Simulation summary

thermal atomic layer deposition of Co on Co(0001) from CoH(PF3)4 and N2O, with CoH(PF3)4 dosed first, doses: 10 Pa for 2 s then 100 Pa for 10 s, with 5 s purges
functional: a mean-field microkinetic model on optB88-vdW//rev-vdW-DF2 (worse than guessing on published processes)
remark: this model missed its lab check; unlimited, CVD-like growth from an endless supply of gas, with solid Co2P favoured
net Co growth per cycle (200 °C): 71 atoms/nm²